* Fe3Al2Si3 (iron aluminum silicide) (space group P-1): DFT (r2SCAN) maximum zone-center phonon frequency without the nonanalytic correction 601 cm-1
* V3GaN (space group Cmcm): DFT (r2SCAN) maximum zone-center phonon frequency without the nonanalytic correction 640 cm-1